{"formula": "TmSc(BO3)2", "sg": "R-3, no. 148", "case": "temperature: 300", "xc": "HSE06", "κ_L,c (300 K, BTE, HSE06) [W m-1 K-1]": 8.02}